Compound & Symmetry & Functional & Remark & Magnetic moment [μ_B/atom] \\
\hline
cesium copper chloride Cs10Cu9Cl20 & P-1, no. 2 & DFT (r2SCAN) & the magnetic order is undecided & 0.00 \\